Computed values

| compound | space group | case | method | remark | axial ⁶³Cu hyperfine coupling b (A∥ = a + 2b) [MHz] |
|---|---|---|---|---|---|
| 4H-SiC | - | silicon-site copper, 4H polytype, charge 0, spin 3/2, on the hexagonal site of Si, about C3v symmetry, nucleus: Cu with 4 C at 2.01 to 2.02 Å, part of the defect and with the most spin | r2SCAN on HSE06 geometries | transition-metal guests' couplings missed their lab check; the orbital term is left out, and may be large | -0.14 |
| α-Al2O3 | R-3c | aluminum-site copper, charge +1, spin 1/2, about C1 symmetry, nucleus: Cu with 6 O at 1.86 to 1.99 Å, part of the defect and with the most spin | DFT-HSE06 | transition-metal guests' couplings missed their lab check; the orbital term is left out, and may be large | -150 |
| wurtzite ZnO | P63mc | zinc-site copper, charge 0, spin 1/2, about Cs symmetry, nucleus: Cu with 4 O at 1.89 to 2.01 Å, part of the defect and with the most spin | r2SCAN on HSE06 geometries | transition-metal guests' couplings missed their lab check; its structure isn't quite that of the measured centre; the orbital term is left out, and may be large | 269 |
| α-quartz SiO2 | P3221 | nitrogen–copper complex (N_O–Cu_i), charge +2, spin 1, about C1 symmetry, nucleus: Cu with 1 N at 1.85 Å and 2 O at 1.91 to 2.21 Å, part of the defect, 1.85 Å from the atom with the most spin | DD-PBE0 on HSE06 geometries | transition-metal guests' couplings missed their lab check; the orbital term is left out, and may be large | 158 |
| zinc-blende SiGe | F-43m | silicon-site copper, an ordered alloy, charge -2, spin 1/2, about Cs symmetry, nucleus: Cu with 4 Ge at 2.32 to 2.36 Å, part of the defect, 2.36 Å from the atom with the most spin | r2SCAN on HSE06 geometries | transition-metal guests' couplings missed their lab check; the orbital term is left out, and may be large | 53.1 |
| antiferrodistortive TiSrO3 | - | titanium-site copper, charge -2, spin 1/2, about C1 symmetry, nucleus: Cu with 6 O at 1.98 to 2.11 Å, part of the defect and with the most spin | DFT-HSE06 | transition-metal guests' couplings missed their lab check; some of the distortion may be the host's own; the orbital term is left out, and may be large | 298 |
| diamond (C) | - | substitutional copper, charge +1, spin 1, about C3v symmetry, nucleus: Cu with 7 C at 1.79 to 2.48 Å, part of the defect and with the most spin | r2SCAN on HSE06 geometries | transition-metal guests' couplings missed their lab check; the orbital term is left out, and may be large | -82.7 |
| cubic In2O3 | - | indium-site copper, charge +1, spin 3/2, on the In site with 6 O at a mean 2.18 Å, about C1 symmetry, nucleus: Cu with 6 O at 1.99 to 2.08 Å, part of the defect and with the most spin | r2SCAN on HSE06 geometries | transition-metal guests' couplings missed their lab check; the ground state is unsure; the orbital term is left out, and may be large | -12.1 |